DFT results

Task: estimate the rev-vdW-DF2 result for the band of the Si-O stretch of OH bonded to Si (mixed with the bend of OH bonded to Si; motion of the slab's own bonds; the lower in wavenumber of 2 such; 2 modes per cell) at the reacting site after the step Hf-O-H* + HfCl4 → Hf-O-HfCl3* + HCl (earlier: HfCl4 binds at O-H and loses Cl as HCl, then H2O replaces the grafted group's Cl with OH, releasing HCl (three times)) on α-cristobalite SiO2(101) surface with 4.9 single silanol groups per nm² (simulation cell of 1.6 nm²) (remark: such values missed their lab check in r2SCAN+rVV10; the product may have lower forms).
Answer: intensity-weighted mean harmonic frequency 881 cm^-1

Task: estimate the r2SCAN+rVV10 result for a gain peak (mostly the umbrella of CH3 bonded to C; the 2nd highest in wavenumber of 3 such) in the infrared difference spectrum (after less before, reacting groups only, field normal to the surface, 20 cm-1 line width) of the step ZnEt2 → ZnEt* + Et* on pristine Mo(110) (simulation cell of 1.1 nm²) (remark: such values missed their lab check in r2SCAN+rVV10; the product may have lower forms).
Answer: harmonic frequency 1421 cm^-1

Task: estimate the rev-vdW-DF2 result for the band of the antisymmetric N-H stretch of NH2 bonded to two Ru (one mode per cell) at the reacting site before the step NH2* → NH* + H* (earlier: NH2 is adsorbed alone) on bare Ru(0001) (1.0 nm² cell) (remark: such values missed their lab check in r2SCAN+rVV10).
Answer: harmonic frequency 3383 cm^-1

Task: estimate the RPBE at r2SCAN's lattice result for a hydrogen–titanium defect pair (H_i–Ti_Hf) in polar orthorhombic hafnia (Pca21) (charge 0, C1 symmetry, local vibrational mode: the 2nd highest of 3, a bend or wag of H across its bond to O).
Answer: harmonic vibrational frequency 858 cm^-1